Simulation summary

## K5CuO2Te in P4/mmm
OFR2 results
mean atomic volume: 27.9 Å^3/atom

## LaAlP2O6 in R-3m
MACE-MPA-0 (machine-learned potential) results
remark: without LO-TO splitting
ω_max(Γ): 873 cm⁻¹

## tetragonal Ba2Cu2AsSbF2 in P4mm, #99, ε_biax = +2.4% in the (001) plane
PBEsol results
remark: doubtful
strain-induced change in total energy: 5.688 meV atom⁻¹

## rhombohedral CaBiF6 in R-3, #148
PBEsol results
mean atomic volume: 19.2 Å^3/atom

## MnO in Cm, at 4 GPa
N12 results
net magnetization: 0.00 Bohr magnetons per atom

## ScAs3Se4Te2 in Cm
PET-OMat-S+D3(BJ) (machine-learned potential) results
mean atomic volume: 24.9 Å^3/atom

## monoclinic C12H16CdN2S8 in C2/m, #12
r2SCAN+D3(BJ) results
volumetric mass density: 1.749 g/cc
nearest-neighbor distance averaged over all atoms: 1.313 Å
unit-cell parameter a: 16.67 Å
b: 7.871 Å
unit-cell edge length c: 9.343 Å
angle between the a and c axes of the conventional cell: 120.3 deg

## hexagonal Ni5Cu in P-6m2, #187, ε_biax = -1.5% in the (0001) plane
LDA results
mean atomic volume: 10.0 Å^3/atom